When V5MnFe4 (space group P4/mmm) is calculated with PBEsol, the density of states within about 0.2 eV of the Fermi level is 1.192 states/eV per atom, the spin polarisation near the Fermi level is 57.01 %, the shear modulus (Hill average) is 76.10 GPa, the Young's modulus (Hill average) is 206.6 GPa, the elastic constant C11 is 341.0 GPa and the elastic constant C12 is 189.1 GPa. We ran LDA on an atomically thin sheet of TaW2S4Se2 (space group No. 8) (2-layer stack) and found that its density of states within about 0.2 eV of the Fermi level is 0.358 states/eV per atom. We ran HSE06 on YbZnPb (space group No. 186) (remark: doubtful) and found that its density of states within about 0.2 eV of the Fermi level is 0.112 states/eV per atom. We ran PBEsol on a thin (10-11)-oriented layer of IrPd2Sn4 (with a thickness of about 11 Å, orientation given in the ordered crystal's own axes) and found that its density of states within about 0.2 eV of the Fermi level is 0.512 states/eV per atom. When the (110) face of Hf5Ru4In (space group No. 123) (thickness t = 4.5 Å) is calculated with r2SCAN+SOC (remark: doubtful), the density of states within about 0.2 eV of the Fermi level is 0.733 states/eV per atom. When the (110) surface of Ru2CoCuAl4 (space group P4mm) (8.4 Å film) is calculated with PBEsol, the density of states within about 0.2 eV of the Fermi level is 0.641 states/eV per atom and the largest spin moment on one atom is 0.000 μB. We ran PBEsol on the (110) surface of Ta5Mo4 (space group I4/mmm) (6.8 Å film) and found that its density of states within about 0.2 eV of the Fermi level is 0.935 states/eV per atom. When Ti3Cu4Si2 (space group No. 189) is calculated with vdW-DF3-opt2, the density of states within about 0.2 eV of the Fermi level is 0.472 states/eV per atom. When a (100) film of Zr2Sn (about 8 Å thick) is calculated with LDA, the density of states within about 0.2 eV of the Fermi level is 1.323 states/eV per atom. When a (111) film of YbIn3 (about 8 Å thick, with Sn for the outermost In) is calculated with LDA+SOC (remark: doubtful), the density of states within about 0.2 eV of the Fermi level is 2.822 states/eV per atom. When MgY4In3 (space group No. 139) is calculated with HSE06, the density of states within about 0.2 eV of the Fermi level is 0.442 states/eV per atom. We ran MS-PBEl on the (11-20) face of iridium trioxide (space group No. 167) (thickness t = 12.0 Å) and found that its density of states within about 0.2 eV of the Fermi level is 0.499 states/eV per atom. When a thin (110)-oriented layer of Ti5Ru3 (thickness ≈ 9 Å, Mn substituted for the outermost Ru) is calculated with PBEsol, the density of states within about 0.2 eV of the Fermi level is 0.970 states/eV per atom. When the (100) face of Cs2IrCl4Br2 (space group No. 139) (thickness t = 11.1 Å) is calculated with r²SCAN, the density of states within about 0.2 eV of the Fermi level is 0.528 states/eV per atom, the spin polarisation near the Fermi level is -88.99 % and the largest spin moment on one atom is 0.635 μB. We ran r2SCAN+SOC on the (001) face of Ba4Sr2Ca3 (space group No. 12) (thickness t = 9.9 Å) and found that its density of states within about 0.2 eV of the Fermi level is 1.491 states/eV per atom. We ran optPBE-vdW on a thin (110)-oriented layer of LaCu2SnSb (~9 Å slab cut parallel to {100} of the tetragonal parent structure, with Ag occupying the outermost Cu sites) (remark: doubtful) and found that its density of states within about 0.2 eV of the Fermi level is 0.434 states/eV per atom. When the (101) face of ordered CoIn0.2Al0.8 (space group No. 123) (thickness t = 11.1 Å) is calculated with HISS, the density of states within about 0.2 eV of the Fermi level is 0.231 states/eV per atom, the spin polarisation near the Fermi level is 1.88 % and the largest spin moment on one atom is 1.939 μB. We ran HSE06 on Cr2Ta2C3 (space group C2/m) and found that its density of states within about 0.2 eV of the Fermi level is 0.329 states/eV per atom. When the (11-20) face of MgSc2Pd4Sn (space group No. 166) (thickness t = 11.4 Å) is calculated with vdW-DF2, the density of states within about 0.2 eV of the Fermi level is 0.562 states/eV per atom. We ran r2SCAN+D3(BJ) on the (101) face of CaMg5Y4 (space group No. 123) (thickness t = 11.1 Å) and found that its density of states within about 0.2 eV of the Fermi level is 1.131 states/eV per atom. We ran PBEsol on a thin (0001)-oriented layer of HfPd3 (ca. 12 Å thick) and found that its density of states within about 0.2 eV of the Fermi level is 0.249 states/eV per atom. When the (100) face of Hf2RuGe2 (space group No. 127) (thickness t = 12.8 Å) is calculated with PBEsol, the density of states within about 0.2 eV of the Fermi level is 0.581 states/eV per atom. We ran r²SCAN on the (010) face of La3Ag3In (space group No. 2) (thickness t = 11.2 Å) and found that its density of states within about 0.2 eV of the Fermi level is 1.028 states/eV per atom. When the (001) face of Sr5Ca2 (space group No. 15) (thickness t = 15.9 Å) is calculated with WC, the density of states within about 0.2 eV of the Fermi level is 1.270 states/eV per atom.